Computed values

Ta3Fe3N (space group Fd-3m) was studied in r2SCAN, where its V/N equals 13 A^3/atom.

Within r2SCAN, hexagonal V2GeN (space group P63/mmc) is found to have an optical reflectivity R at 450 nm of 47 %, an optical reflectivity R at 550 nm of 49 %, an optical reflectivity R at 633 nm of 56 % and an optical reflectivity R at 650 nm of 58 %.

BiPd2Te2 (space group P63/mmc) was studied in r2SCAN+rVV10, where its electron occupation of the 5s subshell per tellurium atom equals 1.9, its centre of gravity of the occupied Te 5s states with respect to the Fermi energy equals -11.43 eV, its electron occupation of the 5p subshell per tellurium atom equals 4.1 and its centre of gravity of the occupied Te 5p states with respect to the Fermi energy equals -3.13 eV.

monoclinic Ca2Pt2Au (space group C2/c) was studied in r2SCAN, where its free-carrier plasma frequency equals 3.40 eV, its square root of the mean-square Fermi velocity equals 6.03 ×10⁵ m/s, its figure of merit ρ0λ equals 26.9 ×10⁻¹⁶ Ω m², its lowest plasma frequency ωp equals 2.94 eV, its maximum plasma frequency equals 3.83 eV and its resistivity × MFP along the best axis equals 22.0 ×10⁻¹⁶ Ω m².

Within r2SCAN, CaP2O6 (space group Cc) is found to have a conduction-band effective mass at 22° from [101] of 0.48 mₑ and a conduction-band effective mass normal to that direction of 0.56 mₑ.

RaSnF4 (space group P4/nmm) was studied in r2SCAN+rVV10, where its average electron effective mass equals 0.66 mₑ.

rhombohedral Ba6PtAu2Zn (space group R3) was studied in r2SCAN, where its electron occupation of the 5p subshell per barium atom equals 6.0, its centre of gravity of the occupied Ba 5p states with respect to the Fermi energy equals -14.40 eV, its electron occupation of the 5d subshell per platinum atom equals 9.5, its centre of gravity of the occupied Pt 5d states with respect to the Fermi energy equals -2.99 eV, its electron occupation of the 5d subshell per gold atom equals 9.9 and its centre of gravity of the occupied Au 5d states with respect to the Fermi energy equals -4.77 eV.

CaMg14ZnO16 (space group Pmmm) was studied in r2SCAN + spin-orbit coupling, where its spin splitting ΔEVB equals 0.00 meV, its k-linear spin-splitting coefficient of the valence band equals 0.00 eV Å, its conduction-band spin splitting equals 0.00 meV and its conduction band spin splitting parameter αc equals 0.00 eV Å.

tetragonal SrRh2SnBi (space group P4/nmm) was studied in r2SCAN, where its electron occupation of the 4d subshell per rhodium atom equals 8.6, its centre of gravity of the occupied Rh 4d states with respect to the Fermi energy equals -2.33 eV, its electron occupation of the 5s subshell per tin atom equals 1.4, its centre of gravity of the occupied Sn 5s states with respect to the Fermi energy equals -7.74 eV, its electron occupation of the 5p subshell per tin atom equals 2.8 and its centre of gravity of the occupied Sn 5p states with respect to the Fermi energy equals -3.05 eV.

Sn3BrCl5 (space group C2/m) was studied in r2SCAN+rVV10, where its V/N equals 32 A^3/atom.

Within r2SCAN+rVV10, Ga3PTe3 (space group Cm) is found to have a K of 46.0 GPa.

Ba2InGaS5 (space group Cmc21) was studied in r2SCAN+rVV10 shifted to the HSE06 gap, where its calculated absorption edge offset above Eg equals 0.35 eV, its direct optical absorption onset E_onset at 10 μm⁻¹ equals 3.77 eV, its absorption coefficient at 589 nm from direct transitions equals 0.00 per μm and its ideal solar cell efficiency for a 0.5 μm thick absorber with direct absorption only equals 4.4 %.